DFT results

formula; case; functional; remark; result
α-cristobalite SiO2(101) with 4.9 single Si-OH groups per nm²; "reaction O-ZrCl3* + H2O + H2O → O-ZrCl2(OH)* + HCl + H2O (co-reactant's ligand exchange; following O-H* + ZrCl4 → O-ZrCl3* + HCl; the grafted Zr is bonded to one O and one OH of the surface), 1.63 nm² cell"; r²SCAN+rVV10; -; "TS distance between the H and O atoms that become bonded 0.98 Å; TS distance between the H and Cl atoms that become bonded 1.45 Å; TS distance between the Zr and O atoms that become bonded 1.96 Å; R(O-H) in the transition-state geometry, shorter of the two bonds broken 1.33 Å; R(O-H) in the transition-state geometry, longer of the two bonds broken 1.91 Å; d(Zr–Cl) at the TS (bond cleaved) 3.45 Å"
amorphous HfO2 surface bearing 6.7 OH groups per nm²; "reaction C3H7Cl2OSi* + H2O → C3H8Cl2OSi + OH* at a full inhibitor layer of trichloro(propyl)silane (bound by Si(nPr)Cl3 + H* → SiC3H7Cl2* + HCl; 2.5 per nm²), 1.19 nm² cell"; r²SCAN+rVV10; one patch of a glass that a learned potential made; "H–O separation at the saddle point for the bond that forms 1.24 Å; O–Hf separation at the saddle point for the bond that forms 2.19 Å; d_TS(O–H) of the bond cleaved in the reaction 1.14 Å; d_TS(Cl–Hf) of the bond cleaved in the reaction 3.07 Å; d_TS(O–Hf) of the bond cleaved in the reaction 3.09 Å; lower limit of the transition-state imaginary frequency 82 cm^-1"
pristine α-Al2O3(0001); reaction H2 → H* + H* (dissociative adsorption), 1.37 nm² cell; r²SCAN+rVV10; -; "TS distance between the H and O atoms that become bonded 1.28 Å; TS distance between the H and Al atoms that become bonded 1.75 Å; transition-state interatomic distance of the H–H bond broken in the reaction 1.04 Å; lower bound on the TS imaginary frequency 1187 cm^-1"
m-ZrO2(-111) hydroxylated with 4.5 bridging OH nm⁻²; reaction O-H* + Hf(OtBu)4 → O-Hf(OtBu)3* + tBuOH (Hf(OtBu)4 = tetrakis(tert-butoxo)hafnium), 1.33 nm² cell; r²SCAN+rVV10; -; "H–O separation at the saddle point for the bond that forms 1.11 Å; Hf–O separation at the saddle point for the bond that forms 2.23 Å; d_TS(O–H) of the bond cleaved in the reaction 1.32 Å; d_TS(Hf–O) of the bond cleaved in the reaction 2.50 Å; lower limit of the transition-state imaginary frequency 254 cm^-1; zero-point correction to the TS energy referenced to the separated reactants 0.04 eV"
hydroxylated bixbyite In2O3(111) with 3.4 bridging OH/nm²; reaction OH* + aniline → NHPh* + H2O (surface group's replacement), 1.78 nm² cell; r²SCAN+rVV10; -; "TS distance between the H and O atoms that become bonded 1.22 Å; TS distance between the In and N atoms that become bonded 2.25 Å; d(N–H) at the TS (bond cleaved) 1.27 Å; R(In-O) in the transition-state geometry, shorter of the two bonds broken 2.16 Å; R(In-O) in the transition-state geometry, longer of the two bonds broken 3.70 Å; lower bound on the TS imaginary frequency 463 cm^-1"
amorphous-like RuO2 layer on Ru(0001) with 3.8 surface OH per nm² (modelling Ru's native oxide); reaction pyridine → C5H4N* + H* (by C-H scission), 1.57 nm² cell; r²SCAN+rVV10; one patch of a glass that a learned potential made; "H–O separation at the saddle point for the bond that forms 1.26 Å; d_TS(C–H) of the bond cleaved in the reaction 1.26 Å; lower limit of the transition-state imaginary frequency 964 cm^-1"
amorphous TiO2 surface bearing 4.1 OH groups per nm²; "reaction C3H9OSi* + H2 → C3H10OSi + H* at a full inhibitor layer of (dimethylamino)trimethylsilane (bound by SiMe3(NMe2) + H* → SiC3H9* + C2H7N; 3.4 per nm²), 1.46 nm² cell"; r²SCAN+rVV10; one patch of a glass that a learned potential made; "H–O separation at the saddle point for the bond that forms 1.11 Å; H–Ti separation at the saddle point for the bond that forms 1.89 Å; H-H separation in the transition state, bond broken in the reaction 1.14 Å; d_TS(O–Ti) of the bond cleaved in the reaction 2.06 Å; lower limit of the transition-state imaginary frequency 668 cm^-1; zero-point correction to the TS energy referenced to the separated reactants 0.10 eV"
β-Si3N4(0001) with 6.0 OH and 6.0 NH per nm², carrying the product of O-H* + MoOF4 → O-MoOF3* + HF; reaction MoOF3* + H2 → MoHF3(OH)*, 1.50 nm² cell; r²SCAN+rVV10; "the precursor's own reaction is doubtful; the slab has a lower form"; "H–O separation at the saddle point for the bond that forms 1.14 Å; Mo–H separation at the saddle point for the bond that forms 1.87 Å; H-H separation in the transition state, bond broken in the reaction 1.22 Å; lower limit of the transition-state imaginary frequency 1315 cm^-1"
amorphous Ta2O5 surface bearing 4.7 OH groups per nm²; "reaction C2H3O2* + H2O → AcOH + OH* at a full inhibitor layer of acetic acid (bound by AcOH + OH* → C2H3O2* + H2O; 3.9 per nm²), 1.27 nm² cell"; r²SCAN+rVV10; "one patch of a glass that a learned potential made; the reference surface relaxed to a lower form; the slab has a lower form"; "H–O separation at the saddle point for the bond that forms 1.15 Å; O–Ta separation at the saddle point for the bond that forms 2.00 Å; d_TS(O–H) of the bond cleaved in the reaction 1.26 Å; d_TS(C–Ta) of the bond cleaved in the reaction 3.17 Å; O-Ta interatomic distance at the TS geometry (shorter of two bonds broken in the reaction) 2.19 Å; longer of the two scissile O–Ta bond lengths in the TS geometry 3.47 Å"
TiN (100), bare; "reaction C5H7O2* + H2 → Hacac + H* at a full inhibitor layer of acetylacetone (enol) (bound by Hacac → C5H7O2* + ½ H2; 3.4 per nm²), 1.78 nm² cell"; r²SCAN+rVV10; -; "H–O separation at the saddle point for the bond that forms 0.98 Å; H-H separation in the transition state, bond broken in the reaction 1.94 Å; O-Ti interatomic distance at the TS geometry (shorter of two bonds broken in the reaction) 1.89 Å; longer of the two scissile O–Ti bond lengths in the TS geometry 2.22 Å; lower limit of the transition-state imaginary frequency 92 cm^-1; zero-point correction to the TS energy referenced to the separated reactants 0.16 eV"
OH-terminated a-WO3 (4.1 OH/nm²) as a model for tungsten native oxide; reaction O-H* + MoO2Br2 → O-MoOBr2(OH)*, 1.46 nm² cell; r²SCAN+rVV10; one patch of a glass that a learned potential made; "H–O separation at the saddle point for the bond that forms 1.15 Å; Mo–O separation at the saddle point for the bond that forms 2.26 Å; d_TS(O–H) of the bond cleaved in the reaction 1.24 Å; lower limit of the transition-state imaginary frequency 463 cm^-1"
Cu2O(100) slab with 5.6 bridge-bonded OH per nm² (native Cu oxide model); "reaction C2H5O* + H2 → EtOH + H* at a full inhibitor layer of ethanol (bound by EtOH + OH* → C2H5O* + H2O; 5.6 per nm²), 1.43 nm² cell"; r²SCAN+rVV10; -; "H–O separation at the saddle point for the bond that forms 1.57 Å; H–Cu separation at the saddle point for the bond that forms 1.64 Å; H-H separation in the transition state, bond broken in the reaction 0.86 Å; O-Cu interatomic distance at the TS geometry (shorter of two bonds broken in the reaction) 1.82 Å; longer of the two scissile O–Cu bond lengths in the TS geometry 2.40 Å; lower limit of the transition-state imaginary frequency 168 cm^-1"